Calculated properties

Calculations on monoclinic K4GeCS6 (Cm) (on the lattice of Ag4GeCS6) with PBE+D3(BJ) yield a calculated band gap of 1.77 eV.